Relaxed structures from a DFT study of cleavage through a sheet of Cr on Co sites in the (111) plane of CoSi2 (Fm-3m); fluorite-type structure, 2.05 Cr per nm² or 1 per 4 primitive cells of the plane, neutral cell, cut between atomic planes 1.53 Å apart, with Si outermost on both sides

They can include metastable forms, forms that only their symmetry keeps from distorting, and reference structures, such as a clean host or a free molecule. Many lattices were held, and may come from another functional. Learned potentials proposed many of the starting structures, and made any amorphous part.

A slab (15 Co, 1 Cr and 32 Si atoms, net moment 3.4 μB), relaxed in r2SCAN with the first 16 atoms held:
48
Lattice="7.5133 0 0 3.7567 6.5068 0 0 0 23.2" pbc="T T F"
Co 3.757 2.168 10.084
Co 7.513 2.168 10.084
Co 5.635 5.422 10.084
Co 9.392 5.422 10.084
Si 0 0 10.851
Si 3.757 0 10.851
Si 1.878 3.253 10.851
Si 5.635 3.253 10.851
Si 3.757 2.168 12.385
Si 7.513 2.168 12.385
Si 5.635 5.422 12.385
Si 9.392 5.422 12.385
Co 0 0 13.151
Co 3.757 0 13.151
Co 1.878 3.253 13.151
Co 5.635 3.253 13.151
Si 0 0 6.379
Si 5.637 3.255 6.389
Si 9.389 3.254 6.389
Si 7.514 6.503 6.389
Co 1.879 1.084 7.029
Co 5.635 1.085 7.029
Co 3.756 4.337 7.029
Co 7.513 4.337 7.041
Si 3.757 2.168 7.79
Si 7.514 2.168 7.787
Si 5.634 5.421 7.787
Si 9.392 5.423 7.787
Si 1.878 1.085 9.327
Si 5.634 1.084 9.327
Si 3.757 4.337 9.327
Si 7.513 4.337 9.336
Si 1.869 1.105 13.897
Si 5.622 1.065 13.897
Si 3.78 4.335 13.897
Si 7.513 4.337 13.962
Si 0 0 15.408
Si 3.628 0.018 15.43
Si 5.684 3.132 15.43
Si 1.958 3.355 15.43
Co 5.544 0.937 16.199
Co 1.796 1.236 16.199
Co 3.929 4.332 16.199
Cr 7.513 4.337 16.647
Si 3.757 2.168 16.798
Si 7.351 1.938 16.976
Si 9.672 5.397 16.976
Si 5.516 5.677 16.976

A slab (15 Co, 1 Cr and 32 Si atoms, net moment 3.8 μB), relaxed in r2SCAN with the first 16 atoms held:
48
Lattice="7.5133 0 0 3.7567 6.5068 0 0 0 23.2" pbc="T T F"
Co 3.757 2.168 10.084
Co 7.514 2.168 10.084
Co 5.635 5.422 10.084
Co 9.392 5.422 10.084
Si 0 0 10.851
Si 3.757 0 10.851
Si 1.879 3.253 10.851
Si 5.635 3.253 10.851
Si 3.757 2.168 12.385
Si 7.514 2.168 12.385
Si 5.635 5.422 12.385
Si 9.392 5.422 12.385
Co 0 0 13.151
Co 3.757 0 13.151
Co 1.879 3.253 13.151
Co 5.635 3.253 13.151
Si 0 0 6.373
Si 5.639 3.255 6.387
Si 9.389 3.255 6.387
Si 7.514 6.503 6.387
Co 1.879 1.084 7.027
Co 5.635 1.084 7.027
Co 3.757 4.337 7.027
Co 7.514 4.337 7.043
Si 3.757 2.168 7.788
Si 7.514 2.167 7.786
Si 5.634 5.423 7.786
Si 9.393 5.423 7.786
Si 1.88 1.084 9.326
Si 5.635 1.084 9.326
Si 3.757 4.336 9.326
Si 7.514 4.337 9.338
Si 1.884 1.087 13.898
Si 5.63 1.087 13.898
Si 3.757 4.332 13.898
Si 7.514 4.337 13.975
Si 0 0 15.401
Si 3.757 0.001 15.431
Si 1.88 3.252 15.431
Si 5.634 3.252 15.431
Co 1.887 1.089 16.202
Co 5.627 1.089 16.202
Co 3.757 4.328 16.202
Cr 7.514 4.337 16.72
Si 3.757 2.168 16.798
Si 7.514 1.937 16.972
Si 5.435 5.537 16.972
Si 9.592 5.537 16.972

A periodic cell of the crystal with a sheet of the guest (Co15CrSi32, net moment 2.9 μB), relaxed in r2SCAN with its height free:
{"group": "R-3m", "cell": {"a": 7.513, "c": 37.005}, "sites": [["Co", "3b", 0, 0, 0.5], ["Co", "6c", 0, 0, 0.2499], ["Co", "9d", 0, 0.5, 0.5], ["Co", "9e", 0, 0.5, 0], ["Co", "18h", 0.0019, 0.5009, 0.2494], ["Cr", "3a", 0, 0, 0], ["Si", "6c", 0, 0, 0.0653], ["Si", "6c", 0, 0, 0.1875], ["Si", "6c", 0, 0, 0.3121], ["Si", "6c", 0, 0, 0.438], ["Si", "18h", 0.0001, 0.5001, 0.8129], ["Si", "18h", 0.0009, 0.5004, 0.4379], ["Si", "18h", 0.0014, 0.5007, 0.937], ["Si", "18h", 0.0125, 0.5063, 0.3113]]}

A periodic cell of the crystal with a sheet of the guest (15 Co, 1 Cr and 32 Si atoms, net moment 1.6 μB), relaxed in r2SCAN with its height free:
48
Lattice="7.5133 0 0 3.7567 6.5068 0 -3.7567 -2.1689 12.2628" pbc="T T T"
Si 7.519 6.369 0.674
Si 1.877 3.147 0.799
Si 5.648 3.147 0.799
Si 3.762 6.125 1.07
Co 1.812 0.888 1.373
Co 5.712 0.888 1.373
Co 7.519 4.242 1.516
Co 3.762 4.02 1.805
Si 3.762 1.836 2.165
Si 7.519 2.072 2.233
Si 5.672 5.289 2.352
Si 9.366 5.289 2.352
Si 1.868 1.077 3.756
Si 5.657 1.077 3.756
Si 7.519 4.364 3.856
Si 3.762 4.452 4.004
Co 3.762 2.23 4.404
Co 7.519 2.184 4.513
Co 5.666 5.482 4.622
Co 9.372 5.482 4.622
Si 1.868 3.277 5.327
Si 5.657 3.277 5.327
Si 0.006 0.06 5.365
Si 3.762 0.082 5.365
Si 3.762 2.227 6.822
Si -1.886 -1.02 6.909
Si 1.897 -1.02 6.909
Si 0.006 2.227 6.851
Co 0.006 0.068 7.634
Co 1.875 3.305 7.614
Co 5.65 3.305 7.614
Co 3.762 0.079 7.675
Si 3.762 4.391 8.347
Si 1.876 1.157 8.411
Si 5.649 1.157 8.411
Si 7.519 4.398 8.481
Si 0.006 0.085 9.895
Si 1.876 3.325 9.899
Si 5.649 3.325 9.899
Si 3.762 0.106 9.954
Co 3.762 4.386 10.634
Co 1.845 1.198 10.743
Co 5.679 1.198 10.743
Cr 7.519 4.422 11.059
Si -1.736 -0.953 11.381
Si 1.748 -0.953 11.381
Si 3.762 2.214 11.443
Si 0.006 2.099 11.688
